{"formula": "TaB₂ deposited on Si(001)", "xc": "r²SCAN", "interface energy [J/m²]": 1.46}
{"formula": "AuSn₄(010) on top of NbPd₃(101)", "xc": "r²SCAN+rVV10", "work of separation [J/m²]": 3.01, "shortest distance across [Å]": 2.73, "contact potential [eV]": -0.430}
{"formula": "Mg in Al at 600 K", "xc": "r²SCAN", "free energy of segregation to grain boundaries [eV]": -0.319, "segregation energy at the deepest site [eV]": -0.421, "volume added per dissolved atom [Å³]": 5.55}
{"formula": "Ag(111) on top of CaI₂(0001)", "xc": "r²SCAN+rVV10", "shortest distance across [Å]": 3.23, "interface dipole [eV]": 0.862}
{"formula": "Au deposited on CdZnTe₂(110)", "xc": "r²SCAN", "interface energy [J/m²]": 0.640}
{"formula": "In₂O₃(100)/Y₃TaO₇(010)", "xc": "r²SCAN+rVV10 with HSE06 band edges", "valence offset (film less substrate) [eV]": -0.540, "conduction offset (film less substrate) [eV]": -3.00}
{"formula": "TmTl(100)/AgIn₅Se₈(001), coincidence cell 2", "xc": "r²SCAN+rVV10 with HSE06 band edges", "remark": "this method failed a lab check: a barrier's change between two metals on one substrate; 4f levels left out", "electron barrier [eV]": 0.328, "hole barrier [eV]": 0.853}
{"formula": "LaMg₂(111)/WSe₂(0001)", "xc": "r²SCAN+rVV10 with HSE06 band edges", "remark": "this method failed a lab check: a barrier's change between two metals on one substrate", "electron barrier [eV]": 0.435, "hole barrier [eV]": 0.980}
{"formula": "Ti₂AlC(0001)/hexagonal GaN(101̄0)", "xc": "r²SCAN+rVV10 with HSE06 band edges", "remark": "this method failed a lab check: a barrier's change between two metals on one substrate", "electron barrier [eV]": 0.775, "hole barrier [eV]": 2.42}
{"formula": "TiC(100) on top of NdSb(100)", "xc": "r²SCAN+rVV10", "work of separation [J/m²]": 1.08, "shortest distance across [Å]": 2.25, "contact potential [eV]": 0.547}
{"formula": "P63/mmc InSe(0001) on P63/mmc SrIn2P2(0001)", "xc": "r²SCAN+rVV10 with HSE06 band edges", "valence offset (film less substrate) [eV]": -0.870, "conduction offset (film less substrate) [eV]": -0.751}
{"formula": "interface between Pt(111) and rock salt-type LiF(001)", "xc": "r²SCAN+rVV10 with HSE06 band edges", "electron barrier [eV]": 7.50}
{"formula": "Er₁₁Co₄Al₉", "sg": "Cmmm, orthorhombic", "case": "partner: Cu(001), face: (0 0 1)", "xc": "a learned potential, on a structure that it relaxed and DFT didn't", "work of adhesion to Cu(001) by a learned potential, on a structure that it relaxed and DFT didn't [J/m²]": 2.91}
{"formula": "Ag₂GeO₃(010) on top of Bi₂MgO₆(101)", "xc": "r²SCAN+rVV10", "work of separation [J/m²]": 1.79, "shortest distance across [Å]": 1.79, "interface dipole [eV]": -1.34}
{"formula": "GaGeTe(0001) on top of cubic CdS(111)B, coincidence cell 2", "xc": "r²SCAN+rVV10", "work of separation [J/m²]": 0.421, "shortest distance across [Å]": 2.76, "interface dipole [eV]": -0.492}
{"formula": "P4/mmm TiAlN2(001) [rock salt (100)] on I41/amd TbPO4(110)", "xc": "r²SCAN+rVV10", "shortest distance across [Å]": 1.88, "interface dipole [eV]": 0.230}